Calculated properties

- AlN, silver-for-aluminum substitution (AgAl), lowest-energy configuration for each charge state: DFT-HSE06 (remark: not checked against measurements) change in formation energy at a hydrostatic volume change of -1.5% (charge -2, Fermi level at the valence band top) 222 meV, change in formation energy at a hydrostatic volume change of +1.5% (charge -2, Fermi level at the valence band top) -222 meV, change in formation energy at -2% biaxial strain in the (001) plane (charge -2, Fermi level at the valence band top) 773 meV, change in formation energy at +2% biaxial strain in the (001) plane (charge -2, Fermi level at the valence band top) -860 meV, change in formation energy at -1% strain under uniaxial stress along [100] in the most favourable orientation (charge -2, Fermi level at the valence band top) 149 meV, change in formation energy at +1% strain under uniaxial stress along [100] in the most favourable orientation (charge -2, Fermi level at the valence band top) -156 meV
- 3C-SiC (F-43m), interstitial H, in its lowest form at each charge: DFT-HSE06 (remark: not checked against measurements) change in formation energy at a hydrostatic volume change of -1.5% (charge +1, Fermi level at the valence band top) 40 meV, change in formation energy at a hydrostatic volume change of +1.5% (charge +1, Fermi level at the valence band top) -40 meV, change in formation energy at -2% biaxial strain in the (001) plane in the most favourable orientation (charge +1, Fermi level at the valence band top) 130 meV, change in formation energy at +2% biaxial strain in the (001) plane in the most favourable orientation (charge +1, Fermi level at the valence band top) 34 meV, change in formation energy at -1% strain under uniaxial stress along [110] in the most favourable orientation (charge +1, Fermi level at the valence band top) 63 meV, change in formation energy at +1% strain under uniaxial stress along [110] in the most favourable orientation (charge +1, Fermi level at the valence band top) -7 meV
- monoclinic HfO2, gold-for-hafnium substitution (AuHf), lowest-energy configuration for each charge state: DFT-HSE06 (remark: not checked against measurements) change in formation energy at a hydrostatic volume change of -1.5% (charge -1, Fermi level at the valence band top) 88 meV, change in formation energy at a hydrostatic volume change of +1.5% (charge -1, Fermi level at the valence band top) -97 meV, change in formation energy at -2% biaxial strain in the (001) plane (charge -1, Fermi level at the valence band top) 373 meV, change in formation energy at +2% biaxial strain in the (001) plane (charge -1, Fermi level at the valence band top) -295 meV, change in formation energy at -1% strain under uniaxial stress along [100] (charge -1, Fermi level at the valence band top) 26 meV, change in formation energy at +1% strain under uniaxial stress along [100] (charge -1, Fermi level at the valence band top) -38 meV
- Si, boron-indium pair (BSi–InSi), lowest-energy configuration for each charge state: DFT-HSE06 change in formation energy at a hydrostatic volume change of -1.5% (charge -1, Fermi level at the valence band top) -47 meV, change in formation energy at a hydrostatic volume change of +1.5% (charge -1, Fermi level at the valence band top) 41 meV, change in formation energy at -2% biaxial strain in the (001) plane in the most favourable orientation (charge -1, Fermi level at the valence band top) -213 meV, change in formation energy at +2% biaxial strain in the (001) plane in the most favourable orientation (charge -1, Fermi level at the valence band top) -130 meV, change in formation energy at -1% strain under uniaxial stress along [110] in the most favourable orientation (charge -1, Fermi level at the valence band top) -114 meV, change in formation energy at +1% strain under uniaxial stress along [110] in the most favourable orientation (charge -1, Fermi level at the valence band top) -38 meV
- α-Al2O3 (R-3c), interstitial Co, in its lowest form at each charge: DFT-HSE06 (remark: the supercell may bias an open shell's anisotropy; not checked against measurements) change in formation energy at a hydrostatic volume change of -1.5% (charge +1, Fermi level at the valence band top) 251 meV, change in formation energy at a hydrostatic volume change of +1.5% (charge +1, Fermi level at the valence band top) -242 meV, change in formation energy at -2% biaxial strain in the (001) plane (charge +1, Fermi level at the valence band top) 408 meV, change in formation energy at +2% biaxial strain in the (001) plane (charge +1, Fermi level at the valence band top) -180 meV, change in formation energy at -1% strain under uniaxial stress along [100] (charge +1, Fermi level at the valence band top) 72 meV, change in formation energy at +1% strain under uniaxial stress along [100] (charge +1, Fermi level at the valence band top) -32 meV
- beta-Si3N4, aluminum-oxygen pair (Al_Si–O_i), lowest-energy configuration for each charge state: DFT-HSE06 (remark: not checked against measurements) change in formation energy at a hydrostatic volume change of -1.5% (charge -1, Fermi level at the valence band top) 160 meV, change in formation energy at a hydrostatic volume change of +1.5% (charge -1, Fermi level at the valence band top) -162 meV, change in formation energy at -2% biaxial strain in the (001) plane (charge -1, Fermi level at the valence band top) 222 meV, change in formation energy at +2% biaxial strain in the (001) plane (charge -1, Fermi level at the valence band top) -257 meV, change in formation energy at -1% strain under uniaxial stress along [100] in the most favourable orientation (charge -1, Fermi level at the valence band top) 4 meV, change in formation energy at +1% strain under uniaxial stress along [100] in the most favourable orientation (charge -1, Fermi level at the valence band top) -88 meV